{"formula": "TiN (4 nm) with Zr + Cl at the Σ5(210) GBs", "xc": "DFT-PBE", "energy of solution of a Cu atom [eV]": 1.38, "E_m(Cu) [eV]": 1.12, "grain boundary energy (GBE) [J/m2]": -0.012}